DFT results

[HISS] regular O atom (as a self-trapping site) near the interface of amorphous Al2O3 on amorphous InGa3Zn2O8, site with 1 Ga and 2 In neighbors in amorphous InGa₃Zn₂O₈, 5.8 Å away from interface 1 (remark: one site in one model; shallow levels aren't counted): charge state stable throughout the band gap of amorphous InGa₃Zn₂O₈ = 0.00 e